| Formula | Space group | Case | Method | Result |
|---|---|---|---|---|
| tetragonal Mo$_{2}$Sr$_{2}$O$_{5}$ | No. 139 | - | DFT-r2SCAN | maximum magnetic moment on an individual atom 1.00 μB |
| orthorhombic In$_{3}$P | No. 36 | treated as non-magnetic | r2SCAN+rVV10 | ρ 5.90 g/cm^3; atomization energy per atom 3.00 eV atom⁻¹; total DOS at the Fermi energy 0.255 per eV per atom |